Computed values

Task: estimate the r2SCAN meta-GGA result for amorphous Ge0.9Ta0.1O1.76N0.2 on GaN (remark: a learned potential made the glass).
Answer: mass density of the insulator 4.016 g/cm³

Q: What does r2SCAN+rVV10 give for P6/mmm YB2(10-11) on Pn-3m Ag2O(110)?
A: The d_min (film–substrate) is 1.38 Å and the interfacial dipole shift is -1.22 eV.

Q: What does r2SCAN meta-GGA give for a film of Pd3Sn on Ga2AsP(001)?
A: The interfacial energy is 0.56 J m-2.

Q: What does r2SCAN+rVV10 give for a P6_3/mmc NiSb(10-10)/P4/nmm SnO(001) stack (remark: this method failed a lab check: work of separation)?
A: The work of separation per unit area is 0.36 J m-2.

Q: What does r2SCAN with HSE06 band edges give for a film of Nb on SiGe(110)?
A: The n-type barrier height is 0.60 eV and the p-type barrier height is 0.44 eV.

Task: estimate the r2SCAN+rVV10 with HSE06 band edges result for an I4/mcm TlSe(100)/Fd-3m Ge(111) stack.
Answer: valence band lineup (TlSe measured from Ge) -0.44 eV and conduction band lineup (TlSe measured from Ge) -0.59 eV

Q: What does r2SCAN+rVV10 give for a P2_1/c La2Si2O7(001)/Fm-3m Al(100) stack (remark: this method missed its lab check)?
A: The out-of-plane static dielectric constant of the film is 10.7.

Task: estimate the r2SCAN+rVV10 result for Fm-3m PrH2(110) on Cmcm Sr2Ta2O7(010).
Answer: d_min (film–substrate) 2.52 Å and interfacial dipole shift -1.41 eV

Task: estimate the r2SCAN meta-GGA result for F as an interstitial at the interface of NiSi(100) on Si(111) (0.65×10¹⁴ per cm²) (remark: another sort of site lies lower; an idealized interface; this method failed its lab check).
Answer: ΔΦBn (doped − undoped) 0.04 eV

Task: estimate the r2SCAN meta-GGA result for TaY/a-ZrO2 (remark: a learned potential made the glass).
Answer: Φm of the separated electrode 3.065 eV and unrelaxed work of separation 4.172 J m-2

Task: estimate the r2SCAN+rVV10 with HSE06 band edges result for P-42_1c Pd4S(001) deposited on Fm-3m CaS(100) (remark: this method failed a lab check: a barrier's change between two metals on one substrate).
Answer: n-type barrier height 1.52 eV and p-type barrier height 1.88 eV

Q: What does r2SCAN+rVV10 give for single-layer GeSe supported on ZrSiTe?
A: The unrelaxed work of separation W_sep is 0.329 J m-2, the interlayer distance is 3.419 Å, the work function Φ of the contact is 4.921 eV and the vacuum level change (sheet-covered minus bare surface) is -0.057 eV.

Q: What does r2SCAN+rVV10 give for I41md NbP(103) on P63/mcm Ti5Si3(10-10)?
A: The work of separation per unit area is 3.87 J m-2, the d_min (film–substrate) is 2.34 Å and the contact potential difference Φ(NbP) − Φ(Ti5Si3) is 1.34 eV.

Task: estimate the HSE06 with spin–orbit coupling result for InAs/In0.9375Ga0.0625P on InP(001).
Answer: conduction band lineup (In0.9375Ga0.0625P measured from InAs) 0.475 eV, valence band lineup (InAs measured from In0.9375Ga0.0625P) 0.571 eV, computed band gap Eg of InAs 0.319 eV and computed band gap Eg of In0.9375Ga0.0625P 1.365 eV

Q: What does r2SCAN meta-GGA give for a film of VGe2 on ZnO(0001)?
A: The interfacial energy is 0.95 J m-2.

Q: What does r2SCAN+rVV10 give for a P-62m CaAgAs(10-10)/I4_1/amd GdVO4(100) stack?
A: The work of separation per unit area is 0.81 J m-2, the d_min (film–substrate) is 2.29 Å and the interfacial dipole shift is -1.00 eV.

Task: estimate the r2SCAN+rVV10 result for Ag(111) on BN(0001) (layered boron nitride structure) (remark: this method failed its lab check).
Answer: interface separation energy 0.44 J m-2, W_adh (upper limit 2 × metal surface energy) 0.44 J m-2 and contact angle (CA) 130 deg
In experiments on Ag on BN (cubic), the work of adhesion is 0.18 J/m² (polycrystal, liquid metal, high pressure high temperature contact, from solidified droplets, wetting angle).

Q: What does r2SCAN+rVV10 give for P63mc AlN(10-10) on Pbcn AlTaO4(010)?
A: The work of separation per unit area is 3.02 J m-2, the d_min (film–substrate) is 1.83 Å and the interfacial dipole shift is 0.86 eV.

Task: estimate the r2SCAN+rVV10 result for a R-3m GeSb2Te4(0001)/P6_3/mmc CuAlO2(10-10) stack.
Answer: work of separation per unit area 0.39 J m-2, d_min (film–substrate) 2.78 Å and interfacial dipole shift -0.03 eV

Q: What does r2SCAN+rVV10 with HSE06 band edges give for a Pnma NdScO3(101)/P4/nmm BaZrN2(001) stack (remark: 4f levels left out)?
A: The valence band lineup (NdScO3 measured from BaZrN2) is -2.03 eV and the conduction band lineup (NdScO3 measured from BaZrN2) is 2.11 eV.

Task: estimate the a dielectric-dependent hybrid with spin–orbit coupling result for the Na0.5Ag0.5NbO3/AgNbO3 heterojunction on LaGa0.75Sc0.25O3(001).
Answer: valence band lineup (Na0.5Ag0.5NbO3 measured from AgNbO3) -0.127 eV, computed band gap Eg of Na0.5Ag0.5NbO3 2.550 eV and computed band gap Eg of AgNbO3 2.317 eV

Q: What does r2SCAN+rVV10 give for a P6_3mc BeO(11-20)/P2_12_12_1 Ag2GeO3(011) stack?
A: The work of separation per unit area is 1.28 J m-2, the d_min (film–substrate) is 1.67 Å and the interfacial dipole shift is 0.81 eV.

Task: estimate the r2SCAN+rVV10 with HSE06 band edges result for P6/mmm AlB2(0001) deposited on P6_3/mmc MoSe2(0001) (remark: this method failed a lab check: a barrier's change between two metals on one substrate).
Answer: n-type barrier height 1.25 eV and p-type barrier height 0.15 eV

Task: estimate the r2SCAN meta-GGA result for RuSc on amorphous Al2O3 (remark: a learned potential made the glass).
Answer: Φm of the separated electrode 2.949 eV and unrelaxed work of separation 3.282 J m-2